According to PBEsol, HfFeMg$_4$ (F-43m) (remark: not the ground state) has a lowest optical phonon frequency at Γ (imaginary shown as negative) of -32.67 1/cm.
At the RS-DDH level, ZrTeS4 (P2/m) shows a calculated minimum direct band gap of 1.483 eV.